With PBEsol, we obtain for Cl substituting for Ru at the Σ3 (111)[1-10] symmetric tilt grain boundary in RuAl with the CsCl structure (solute coverage of one atom per 0.62 nm²) (remark: not checked against measurements) a segregation energy from a substitutional site in bulk RuAl (negative if bound) (most stable site) of -1.05 eV.